When Bi4Se2S (space group R-3m) is calculated with rVV10, the lowest optical phonon at the zone centre (negative if imaginary) is 24.58 cm⁻¹.
When TaCu2 (space group I4/mmm) is calculated with vdW-DF-C09, the formation energy is 0.10 eV/atom.